Computed values

* thermal CoSi₂ ALD on Si-terminated CoSi₂(111) with the cobalt amidinate Co(iPr-amd)2 as precursor and Si₂H₆ as the subsequent co-reactant, doses: 10 Pa for 2 s then 100 Pa for 10 s, with 5 s purges, iPr-amd: N,N'-diisopropylacetamidinate: a mean-field microkinetic model on RPBE//rev-vdW-DF2 (worse than guessing on published processes) (remark: this model missed its lab check; growth from the precursor alone may be false; the precursor already loosens a ligand as it lands; the model has no sink for the precursor's carbon, so any that stays limits growth; the precursor may be bound too weakly, as this method favours another spin; saturation is unsure, as dense layers rebuild the surface; no growth of CoSi2; that may be false, as this functional puts deposition too far uphill) net Co loading per cycle at T = 400 °C 0.00 atoms/nm², net Si loading per cycle at T = 400 °C 0.00 atoms/nm²
* wurtzite Al0.83Sc0.17N with Lu on 8.33% of the cation sites, stress-free, one quasi-random Al36Sc8Lu4N48 cell: r2SCAN+rVV10 piezoelectrically stiffened longitudinal sound velocity along the c axis 8.47 km s⁻¹
* β-Si3N4 (space group P63/m), O on N's site, 2c (on the threefold axis) N site, charge -1, no free-carrier scattering, 1e20 defects/cm³, averaged over directions: PBEsol (partly with r2SCAN force constants) + T-matrix and Boltzmann transport (remark: the same calculation in r2SCAN missed its lab check on dopants that give free carriers; the defect's scattering is probably a little low; this method makes the pure crystal's conductivity far too high) thermal conductivity (lattice part, 200 K) 137 W/m-K, thermal conductivity (lattice part, 400 K) 70.2 W/m-K, thermal conductivity (lattice part, 600 K) 48.2 W/m-K
* gas-phase reaction V(OiPr)4 → VH(OiPr)3 + Me2CO: r2SCAN-D4//PBE0-D3(BJ) (remark: not checked against measurements) ΔH_298K for the reaction 196.2 kJ/mol
* gas-phase ion-pair formation e⁻ + ZnMe(NCO) → ZnMe⁺ + NCO⁻ + e⁻: PBE0-D3(BJ)//ωB97X-D3(BJ) (remark: not checked against measurements) thermodynamic threshold energy at 0 K 8.42 eV
* parallel bilayer van der Waals heterostructure of HfS₂ on ZrS₂ undergoing interlayer sliding from AbC AbC to AbC BcA, sites lettered from the bottom, anions in capitals, strained to a common lattice: rev-vdW-DF2 (remark: not checked against measurements; sensitive to the choice of valence shells) interlayer binding energy (in AbC AbC stacking) 19.23 meV/Å², sliding barrier (out of AbC AbC stacking) 30.48 meV per unit cell, sliding barrier per area (out of AbC AbC stacking) 2.660 meV/Å², sliding barrier (out of AbC BcA stacking) 2.56 meV per unit cell, peak interlayer shear stress (out of AbC AbC stacking) 489 MPa
* α-cristobalite SiO2(101) with 4.9 single silanols per nm², reaction O-Hf(NEtMe)(OH)2* + H2O → O-Hf(OH)3* + HNEtMe (co-reactant's ligand exchange; following O-H* + Hf(NEtMe)4 → O-Hf(NEtMe)3* + HNEtMe and then O-Hf(NEtMe)3* + H2O → O-Hf(NEtMe)2(OH)* + HNEtMe and then O-Hf(NEtMe)2(OH)* + H2O → O-Hf(NEtMe)(OH)2* + HNEtMe; the grafted Hf is bonded to one O and one OH of the surface), 1.63 nm² cell: transition-state theory on r2SCAN+rVV10 (remark: this method missed its lab check on barriers) common logarithm of the rate constant in s⁻¹ for the adsorbed reactant to cross the barrier at 100 °C 11.1, common logarithm of the rate constant in s⁻¹ for the adsorbed reactant to cross the barrier at 200 °C 11.3, common logarithm of the rate constant in s⁻¹ for the adsorbed reactant to cross the barrier at 300 °C 11.4, common logarithm of the rate constant in s⁻¹ for the adsorbed reactant to cross the barrier at 400 °C 11.5
* free-standing monolayer 1H-MoS₂ with a 21.8°, Mo-Mo-bonded 5-7 tilt boundary and one adsorbed Bi atom, where it lands, in a periodic sheet of 120 atoms: r2SCAN+rVV10 (remark: the cell has a second, opposite boundary) highest occupied level relative to vacuum on the atom side -5.24 eV, LUMO level, with the atom-side vacuum level as zero -4.99 eV
* AlEt3 adsorbed on hydroxylated anatase TiO2(001), with 4.7 terminal OH per nm², coverage 0.78 per nm², intact: RPBE-D3//r2SCAN+rVV10 (remark: not checked against measurements; the real surface's reconstruction is left out; counts from the monomer, though the vapour can be largely dimers) adsorption energy, negative when adsorption is favourable -1.32 eV
* substitutional fluorine impurity (F_O) in low-density (5.24 g cm⁻³) amorphous InGaZnO₄, at an O site originally bonded to Zn at 1.99 Å, Zn at 2.00 Å, In at 2.05 Å, In at 2.16 Å: HSE06 (relaxed in HSE06) (remark: a learned potential made the glass; not checked against measurements; one site in one model; the ion has left its site, so it's more like an interstitial near a neutral vacancy) transition level ε(+/-) measured down from the CBM -0.15 eV
* initially bare Si0.5Ge0.5(100), with buckled dimers (p(2×2)), after adsorbing 0.8 HF per nm², reaction HF(g) → HF(surface, split or whole), 1.23 nm² cell: RPA@PBEsol//r2SCAN+rVV10 (remark: r2SCAN+rVV10 missed its lab check on metals; one random arrangement of the alloy) average ΔE of reaction over the coverage range from zero to the present coverage -2.45 eV
* C (space group Fd-3m), Al on C's site next to B on C's site, in its lowest form at each charge: HSE06 transition level ε(0/-) measured from the VBM 2.27 eV, pressure coefficient of the (0/-1) charge transition level with respect to the valence band edge 5 meV/GPa, rate of change with pressure of E_C − E_T for the (0/-1) level 1 meV/GPa